First-principles data

formula; space group; system; functional; remark; result; experiment
AlBNP(11-20) slab; P3m1; 9.5 Å thick; WC; -; calculated smallest direct gap 1.586 eV; -
Hg2AsI; R3m; nanosheet, layer count 2; LDA; doubtful; work function 4.11 eV; -
NiAg3; P4/mmm; -; SevenNet-l3i5 (machine-learned potential); doubtful: it relaxed to a cell whose proportions differ from the given one's by over 8%; volume 16.5 Å³ per atom; -
arsenic telluride; -; Te_As (q = 0) defect in a sheet, 30 atoms/cell; HSE06@PBE; doubtful; ionization potential 4.81 eV; -
rock-salt silver chloride(110) slab; -; 21.2 Å thick; PBEsol; -; ionization potential 5.45 eV; AgCl (Fm-3m): ionisation energy 6 eV (photoemission threshold)
MgZnSc4Se8; F-43m; -; PET-OMat-S (machine-learned potential); -; bulk modulus 58 GPa; -
scandium nitride; -; (110) thin film, about 10 Å thick, with zirconium in place of the outermost scandium; PBEsol; -; density of states within about 0.2 eV of the Fermi level 0.389 states/eV per atom; -
CoCuAl3; P3m1; Au_Cu defect, 1/6 substitution; PET-OMat-S (machine-learned potential); -; substitution energy -0.20 eV; -
CoCuSi2; Pmc21; (010) surface, 5.6 Å film; AM05; -; work function 3.94 eV; -
Hf3TiO8; Fmm2; neutral H interstitial, 24-atom cell; PBE; -; "net spin moment of the cell 1 μB; largest spin moment on one atom 0.613 μB"; -
ordered Hf0.5Ti0.5O2(100) slab; I-4m2; 5.8 Å thick; HSE06; -; calculated smallest direct gap 4.387 eV; -
Rb2OsBr6; Fm-3m; (111) surface, 17.9 Å film; PBEsol; -; net magnetic moment 0.22 μB per atom; -